{"formula": "LuOsB2", "sg": "Pnma", "case": "r2SCAN structure, axes b < a < c", "xc": "GGA-PBEsol", "ballistic conductance per area (across the (111) plane) [×10¹⁵ S/m²]": 0.252}
{"formula": "Si", "sg": "Fd-3m", "case": "interstitial copper atom at a 30° Shockley partial dislocation, Burgers vector 1/6⟨112⟩, line along ⟨110⟩, glide plane (111), core structure: glide set, with its core atoms paired along the line, one defect per 15.4 Å of line", "xc": "r²SCAN", "remark": "this method missed its lab check", "binding energy to the dislocation (positive if they attract, Fermi level 0.14 eV above the valence band) [eV]": 0.42, "binding energy to the dislocation (positive if they attract, Fermi level 0.73 eV above the valence band) [eV]": 0.45}
{"formula": "bare GaN(10-10)", "case": "surface N atom (bonded to 3 Ga, and to B of the adsorbate; level with the adsorbate-free surface's top heavy atom) beside reacted BCl3 (split into BCl2 (on N) and Cl (on Ga)), coverage 1.01 per nm²", "xc": "PBEsol ΔSCF on r2SCAN+rVV10 geometries", "remark": "its lab check passed, but had no case like this; other products may be lower", "core-level N 1s binding energy (from the vacuum level of the adsorbate-free surface, calibrated to one measured line) [eV]": 403.15, "core-level N 1s binding-energy shift (relative to the substrate's own line) [eV]": 1.07}
{"formula": "Al", "sg": "Fm-3m", "case": "substitutional-interstitial Mn-H pair (Mn on the Al site), 108-site supercell, 1.73 Å apart, sharing 3 host neighbours, H beside 3 Al", "xc": "r²SCAN", "change in the relaxation volume on pairing [Å³]": -0.4, "largest displacement of a host atom [Å]": 0.09, "Bader charge of Mn [e]": -0.25, "shortest Mn-Al distance [Å]": 2.71, "displacement of Mn off the lattice site [Å]": 0.10, "Bader charge of H [e]": -1.03}
{"formula": "ordered In0.125Al0.875N", "sg": "Cm", "case": "Ca_In, an ordered alloy", "xc": "DD-RSH-CAM", "remark": "a lower state may be missing; this method missed its lab check", "transition level above valence band (+2/+1) [eV]": 0.45, "transition level below conduction band (+2/+1) [eV]": 4.77, "transition level above valence band (+1/0) [eV]": 1.07, "transition level below conduction band (+1/0) [eV]": 4.16, "transition level above valence band (0/-1) [eV]": 1.77, "transition level below conduction band (0/-1) [eV]": 3.45}
{"formula": "amorphous phase of In-Ga-Zn-O with 1:2:1 cation stoichiometry", "case": "Ga atom (bonded to 4 O; 3.11 Å from the defect) at interstitial H (charge -1; as H on metal; nearest metals Zn at 1.7 Å, In at 2.0 Å, In at 2.6 Å, Zn at 3.0 Å and Ga at 3.1 Å)", "xc": "LAK on r2SCAN geometries", "remark": "such values missed their lab check; a learned potential made the glass; usually not the lowest form at this charge", "quadrupole coupling C_Q of ⁷¹Ga [MHz]": 11.8}
{"formula": "NiAl", "sg": "Pm-3m", "case": "Pd_Ni", "xc": "PBEsol on r2SCAN geometries", "remark": "not checked against measurements", "solution energy (against bulk Pd and bulk Ni) [eV]": -0.22}
{"formula": "*CH3 → *CH2 + *H on the Co/Si-terminated CoSi(100) facet", "xc": "optB88-vdW//rev-vdW-DF2", "remark": "the same calculation in rev-vdW-DF2 missed its lab check", "activation barrier from the adsorbed reactant [eV]": 0.53}
{"formula": "the reaction Si2H6* → SiH3SiH2* + H* on Mo(110) precovered with 7.1 F per nm²", "case": "1.12 nm² cell", "xc": "rev-vdW-DF2", "remark": "not checked against measurements; the layer rearranges into a higher form than its reference, and a lower one may exist; an adsorbate has partly split; an adsorbed state may be short-lived; it may split as it lands", "reaction energy (each species adsorbed separately) [eV]": -1.14}
{"formula": "a single Ru adatom at a B step (with a triangular microfacet), with Si in every third site of its edge, of Ru(0001)", "xc": "transition-state theory on PBEsol", "remark": "the same calculation in r2SCAN+rVV10 missed its lab check on barriers; functionals disagree on its spin; the added element's arrangement is assumed", "rate per path of descending the step by a hop (25 °C) [s⁻¹]": 0.027, "rate per path of descending the step by a hop (100 °C) [s⁻¹]": 17, "rate per path of descending the step by a hop (250 °C) [s⁻¹]": 25000, "rate per path of descending the step by a hop (400 °C) [s⁻¹]": 1.5e+06}
{"formula": "amorphous phase of In-Ga-Zn-O with 4:2:3 cation stoichiometry", "case": "O atom (bonded to 1 In and 3 Zn; 3.61 Å from the defect) at an O vacancy (charge 0; the missing O was bonded to 1 In, 1 Ga and 1 Zn; nearest metals Ga at 1.6 Å, Zn at 1.7 Å, In at 2.3 Å, In at 3.0 Å and Zn at 3.1 Å)", "xc": "LAK on r2SCAN geometries", "remark": "such values missed their lab check; a learned potential made the glass", "quadrupole coupling C_Q of ¹⁷O [MHz]": 2.38}
{"formula": "clean (110) surface of RuAl", "case": "surface Ru atom (bonded to 6 Al and 4 Ru, and to W and Cl of the adsorbate; 0.2 Å above the adsorbate-free surface's top heavy atom; one of 2 alike) beside reacted WCl6 (split into Cl4W (on Al and Ru) and 2 × Cl (on Al and Ru)), coverage 1.00 per nm²", "xc": "r2SCAN ΔSCF on r2SCAN+rVV10 geometries", "remark": "its lab check passed, but had no case like this; other products may be lower", "core-level Ru 3d5/2 binding-energy shift (relative to the substrate's own line) [eV]": 0.84, "initial-state part of the Ru 3d5/2 shift (relative to the substrate's own line) [eV]": 0.82, "final-state (screening) part of the Ru 3d5/2 shift (relative to the substrate's own line) [eV]": 0.02}